DFT results

[r2SCAN on r2SCAN+rVV10 geometries] bare, unpassivated (001) surface of the monoclinic polymorph of HfO2, surface Hf atom (bonded to 4 O and 2 H; 0.8 Å below the adsorbate-free surface's top heavy atom) beside reacted SiHMe3 (split into C3H9Si (on Hf and O) and H (on Hf)), coverage 0.95 × 10¹⁴ cm⁻² (remark: the surface is metastable, as it has a lower form; other products may be lower): Bader charge of Hf (ground state) = 2.48 e, Bader charge of Hf (with the core hole, counting its charge) = 2.56 e